Computed values

## amorphous SiO2 with 4.1 OH per nm², bis(ethylbenzene)molybdenum adsorbed on a full inhibitor layer of acetic acid (bound by AcOH + OH* → C2H3O2* + H2O; 3.4 per nm²), less one molecule per cell,, 1.45 nm² cell
r2SCAN+rVV10 results
remark: a structure isn't fully relaxed; one patch of a glass that a learned potential made; the slab has a lower form
shortest adsorbate–surface H–O distance (H of the adsorbate, O of the surface): 2.43 Å
elevation of the precursor's Mo above the highest non-hydrogen atom of the undisturbed layer: 0.3 Å
net Bader charge of the adsorbed molecule: 0.03 e